Within PBEsol on HSE06 geometries, a P atom occupying an Al lattice site in aluminum nitride (AlN) (charge -1, spin 1/2, about Cs symmetry, nucleus: Al with 4 N at 1.87 to 1.90 Å, 6.63 Å from the atom with the most spin, mean of 2 alike) (remark: this charge is never the stable one) is found to have a quadrupole coupling eQVzz/h of ²⁷Al of 1.96 MHz and a net spin on the atom (in its Voronoi cell) of 0.003 electrons.

A Ca–Ca defect pair (Ca_Al–Ca_Al) in alpha-alumina (charge -1, spin 1/2, about C1 symmetry, nucleus: Al with 6 O at 1.85 to 1.98 Å, 2.76 Å from the atom with the most spin) was studied in DD-PBE0 on HSE06 geometries, where its quadrupole coupling eQVzz/h of ²⁷Al equals -2.64 MHz and its net spin on the atom (in its Voronoi cell) equals -0.005 electrons.